Crystal; Space group; System; Method; Remark; Uniaxial stress (tension positive) [GPa]
B4 zinc oxide; -; uniaxial [0001] strain of -2%; LDA+U; doubtful; -2.595
Li₃Au; #225; uniaxial [001] strain of -3%; PBEsol; -; -0.204
wurtzite GaN; P63mc; -1% uniaxial strain along [0001]; PBEsol; doubtful; -3.306